First-principles data

diffusion of Cl along the Σ9 (221)[1-10] symmetric tilt grain boundary of fcc Ir
functional: DFT (PBEsol)
remark: the same calculation in r2SCAN missed its lab check
Q along [1-10] (formation + migration): 2.15 eV
Q along [11-4] (formation + migration): 3.08 eV
activation energy difference relative to bulk diffusion, along the easiest direction: -1.32 eV
Qgb − Qv + E_seg (minimum over directions, E_seg < 0 for segregation): -3.11 eV

P diffusion along the (11-24)[1-100] symmetric tilt grain boundary in hcp Ru
functional: DFT (PBEsol)
remark: the same calculation in r2SCAN missed its lab check
Q along [1-100] (formation + migration): 2.62 eV
Q along [22-4-3] (formation + migration): 2.33 eV
activation energy difference relative to bulk diffusion, along the easiest direction: -1.64 eV
Qgb − Qv + E_seg (minimum over directions, E_seg < 0 for segregation): -3.86 eV

diffusion of Mo along the Σ9 (221)[1-10] symmetric tilt grain boundary of fcc Rh
functional: DFT (PBEsol)
remark: the same calculation in r2SCAN missed its lab check
Q along [1-10] (formation + migration): 2.66 eV
Q along [11-4] (formation + migration): 2.71 eV
activation energy difference relative to bulk diffusion, along the easiest direction: -1.57 eV
Qgb − Qv + E_seg (minimum over directions, E_seg < 0 for segregation): -1.74 eV